| compound | space group | case | method | remark | result |
|---|---|---|---|---|---|
| NbMnRuIr | F-43m, No. 216 | (110) facet, 6.5 Å thick film | r2SCAN | - | density of states N(E) averaged over approximately EF ± 0.2 eV 0.670 states/eV per atom; spin polarization near EF 25.85 %; max. atomic spin moment ms 4.232 μ_B |
| PuCl3 | P63/m, No. 176 | - | LDA+U | doubtful | density of states N(E) averaged over approximately EF ± 0.2 eV 1.064 states/eV per atom; spin polarization near EF 100 % |
| TaV3Ga2C2 | P3m1 | (11-20) surface, 7.4 Å film | r2SCAN | - | density of states N(E) averaged over approximately EF ± 0.2 eV 0.657 states/eV per atom |
| BaScAs | P4/nmm, No. 129 | (101) facet, 11.9 Å thick film | r2SCAN+SOC | - | density of states N(E) averaged over approximately EF ± 0.2 eV 1.032 states/eV per atom |
| LaPtPdIn | R3m, No. 160 | - | HSE06 | - | density of states N(E) averaged over approximately EF ± 0.2 eV 0.447 states/eV per atom; average vF 6.633 10⁵ m/s |
| La2PdAl6 | - | (10-10) thin film, around 10 Å in thickness, indices relative to the ordered structure's axes, outermost Al exchanged for Ga | PBEsol | - | density of states N(E) averaged over approximately EF ± 0.2 eV 0.478 states/eV per atom |
| Ti6CBi2 | I4/mmm, No. 139 | - | PBEsol | doubtful: the average over energy may be far from the value at the Fermi level itself, and can even change the other way | density of states N(E) averaged over approximately EF ± 0.2 eV 1.019 states/eV per atom |
| Ra2YMoO6 | Fm-3m, No. 225 | (110) facet, 8.9 Å thick film | HSE06 | - | density of states N(E) averaged over approximately EF ± 0.2 eV 0.367 states/eV per atom |
| MgHfSn2 | R-3m, No. 166 | - | HSE12 | - | density of states N(E) averaged over approximately EF ± 0.2 eV 0.303 states/eV per atom; average vF 9.947 10⁵ m/s |
| Pd2PtSn2 | Cmc21, No. 36 | - | HSE06 | - | density of states N(E) averaged over approximately EF ± 0.2 eV 0.273 states/eV per atom |
| Fe4Co3PtNi2 | P4mm, No. 99 | - | WC | - | density of states N(E) averaged over approximately EF ± 0.2 eV 0.854 states/eV per atom; spin polarization near EF -60.30 %; max. atomic spin moment ms 2.769 μ_B |
| YRhBi2 | P4/nmm, No. 129 | (100) facet, 9.0 Å thick film | LDA | - | density of states N(E) averaged over approximately EF ± 0.2 eV 0.488 states/eV per atom |
| CaPd2Sn | P63/mmc, No. 194 | (10-10) facet, 7.9 Å thick film | HSE06 | - | density of states N(E) averaged over approximately EF ± 0.2 eV 0.360 states/eV per atom |
| Pt2Ni5 | C2/m, No. 12 | - | r2SCAN | - | density of states N(E) averaged over approximately EF ± 0.2 eV 1.115 states/eV per atom; spin polarization near EF -75.39 %; max. atomic spin moment ms 0.867 μ_B |
| MoIr5 | C2/m, No. 12 | (010) facet, 7.7 Å thick film | N12 | - | density of states N(E) averaged over approximately EF ± 0.2 eV 1.147 states/eV per atom |
| Co5Pd | P4/mmm, No. 123 | (110) facet, 5.4 Å thick film | PBEsol | - | density of states N(E) averaged over approximately EF ± 0.2 eV 1.434 states/eV per atom; max. atomic spin moment ms 1.937 μ_B |
| LaRuGe | P4/nmm, No. 129 | (100) facet, 12.9 Å thick film | r2SCAN+SOC | - | density of states N(E) averaged over approximately EF ± 0.2 eV 0.678 states/eV per atom |
| Ca3Ag2Ge4 | C2/m | (010) surface, 4.4 Å film | r2SCAN | - | density of states N(E) averaged over approximately EF ± 0.2 eV 0.543 states/eV per atom |
| Zr2PtGe | P21/m, No. 11 | (010) facet, 7.8 Å thick film | MS0 | - | density of states N(E) averaged over approximately EF ± 0.2 eV 0.686 states/eV per atom |
| HfGeS | P4/nmm, No. 129 | (100) facet, 3.6 Å thick film | r2SCAN | - | density of states N(E) averaged over approximately EF ± 0.2 eV 0.526 states/eV per atom |
| Au3O4 | P21/c, No. 14 | (010) facet, 13.6 Å thick film | HSE06 | - | density of states N(E) averaged over approximately EF ± 0.2 eV 0.460 states/eV per atom |
| Mg5Pd4Ni | P4/mmm, No. 123 | - | HSE06 | doubtful | density of states N(E) averaged over approximately EF ± 0.2 eV 0.307 states/eV per atom |
| Ti2Al | P-62m, No. 189 | (10-10) facet, 8.7 Å thick film | LDA | - | density of states N(E) averaged over approximately EF ± 0.2 eV 0.968 states/eV per atom |
| V5Sn | Cmmm, No. 65 | (100) facet, 8.7 Å thick film | LDA | - | density of states N(E) averaged over approximately EF ± 0.2 eV 1.160 states/eV per atom |